transition-state theory on rev-vdW-DF2//r²SCAN+rVV10 run on bare Ru(0001) surface, reaction Ru(chd)(CO)3 → Ru(chd)(CO)2* + CO* (Ru(chd)(CO)3 = tricarbonyl(1,3-cyclohexadiene)ruthenium) at a full inhibitor layer of (dimethylamino)trimethylsilane (bound by SiMe3(NMe2) → SiC5H14N* + ½ H2; 1.9 per nm²), 1.57 nm² cell, gas at 10 Pa (remark: not checked against measurements; from a constrained structure, not a true saddle; the inhibitors move aside, over an unknown barrier; the rate leaves out the wait in a deeper state, so may be far too fast; the top may be a constrained point on the way into the layer; with estimated vibrations) finished: log10 of the net rate per site in s⁻¹ at 150 °C, ignoring competing reactions = 0.0, log10 of the net rate per site in s⁻¹ at 250 °C, ignoring competing reactions = -0.4, log10 of the net rate per site in s⁻¹ at 350 °C, ignoring competing reactions = -0.6
HSE06-D3(BJ)//r²SCAN+rVV10 run on H/Si(111), reaction BCl3(g) + H* → BCl2* + HCl(g) (exchange with a surface group; the two bonds swap partners) at a surface Si atom, 1.15 nm² cell (remark: its k-points omit Γ, so the gap may be too wide) finished: E_LUMO of the reacted slab vs. vacuum (any gas-phase product removed) = -3.68 eV
r²SCAN ΔSCF on r²SCAN+rVV10 geometries run on a-SiO2 with OH coverage of 4.1 nm⁻², Mo atom (in a molecule with no bond to the surface; bonded to 4 N) of intact adsorbed Mo(NMe2)4, coverage 0.69 per nm² (remark: not checked against measurements; one small patch, and a learned potential made the glass; the surface is metastable, as it has a lower form; at best metastable, as a reacted form is lower; less sure for a transition metal in a compound) finished: core-level Mo 3d5/2 binding-energy shift (relative to Mo bonded to 4 N in gaseous Mo(NMe2)4) = 0.68 eV, initial-state part of the Mo 3d5/2 shift (relative to Mo bonded to 4 N in gaseous Mo(NMe2)4) = 1.28 eV, final-state (screening) part of the Mo 3d5/2 shift (relative to Mo bonded to 4 N in gaseous Mo(NMe2)4) = -0.60 eV
DFT-HSE06 run on monoclinic HfO2, Si_{Hf} defect, charge -1, spin 1/2, about C1 symmetry, nucleus: O with 1 Si at 1.70 Å and 2 Hf at 2.13 Å, 1.7 Å from the atom with the most spin finished: isotropic part of the ¹⁷O hyperfine tensor = -31.2 MHz, ¹⁷O dipolar hyperfine coupling T (A∥ = a_iso + 2T) = -7.84 MHz, e²qQ/h for ¹⁷O = 2.64 MHz, EFG asymmetry (V_xx − V_yy)/V_zz = 0.77, local spin population from Voronoi analysis = 0.046 electrons, integrated s spin density inside the atomic PAW sphere = 0.004 electrons
HSE06 on r²SCAN geometries run on low-density amorphous structure of InGaZnO4 at 5.53 grams per cubic centimetre, O atom (neighbours Ga at 1.83 Å (which has 4 O), In at 2.03 Å (6 O), In at 2.13 Å (5 O); 3.92 Å from the defect) at interstitial H (charge -1; as H on metal; nearest metals Ga at 1.5 Å, Ga at 2.5 Å, Ga at 2.6 Å, Zn at 3.2 Å and Ga at 3.4 Å) (remark: such values missed their lab check; a learned potential made the glass; usually not the lowest form at this charge; includes a lasting rearrangement of the glass) finished: ¹⁷O quadrupolar coupling constant C_Q = 4.67 MHz, electric-field-gradient (EFG) asymmetry η = 0.50
rev-vdW-DF2 run on decomposition of Co(CO)3(NO)* to Co(CO)3* + NO* on Si-terminated CoSi2(111) with an overlayer of 16.1 Si atoms nm⁻², 1.12 nm² cell (remark: this method missed its lab check on clean surfaces' barriers; the clean surface's value is doubtful; it binds differently on the clean surface) finished: transition-state destabilisation relative to the clean surface, both energies referenced to the gas (positive = less stable) = 0.16 eV
r²SCAN+rVV10 run on non-crystalline SiCN hydrogenated to 39 at.% H (cell formula Si36N22C28H54), reaction Si-N + H2O → Si-OH + H-N of one molecule with one Si-N bond, at one 1.77 Å bond picked as typical, with the attacked Si bonded to 1 N and 3 C, and the leaving N to 3 Si at angles of 113° and 119° to the bond (remark: the glass is a bond-switching model) finished: ZPE(pre-reaction complex) − ZPE(free molecule) − ZPE(empty glass) = 0.05 eV, ZPE of the transition state minus that of the free gas and the empty glass = -0.04 eV, ZPE-corrected minus uncorrected reaction energy (both measured from the free gas and the empty glass) = 0.12 eV